Calculated properties

formula & space group & case & method & remark & formation energy [eV/atom] \\
\hline
MnCoPd2Fe8 & I4mm & - & hybrid DFT (HSE06) & doubtful: it includes the strain energy of another functional's geometry & -0.13 \\
Pd2PtC2 & C2 & - & DFT-PBEsol & - & 0.77 \\
TiW3S4Se4 & P3m1 & - & HSE06+D3(BJ) & doubtful: it includes the strain energy of another functional's geometry & -0.91 \\
NbCo2Al & P4/mmm & - & OFR2 & - & -0.35 \\
Ni5GaAs & P4/mmm & - & DFT (LDA) & doubtful: it includes the strain energy of another functional's geometry & -0.32 \\
Zr3Si3N8 & R3 & - & AM05 & doubtful: it includes the strain energy of another functional's geometry & -1.11 \\
BaMgAsF & P4/nmm & - & DFT-PBEsol & - & -2.10 \\
NaGaHfTe4 & Cm & - & OFR2 & doubtful: it includes the strain energy of another functional's geometry & -0.65 \\
GeSi5 & P2/c & - & DFT-PBEsol & - & 0.01 \\
V4NO & I4_1md & - & hybrid DFT (HSE06) & doubtful: it includes the strain energy of another functional's geometry & -1.11 \\
Ag3NbSeTe3 & Ima2 & Cm configuration, 42% heteroatomic pairs & DFT-PBEsol & - & -0.25 \\
Al6N5As & R3 & - & AM05 & doubtful: it includes the strain energy of another functional's geometry & -1.11 \\